Computed values

Q: What does r2SCAN give for KLi2VO4 [I-42m]?
A: The static dielectric constant κ is 8.0.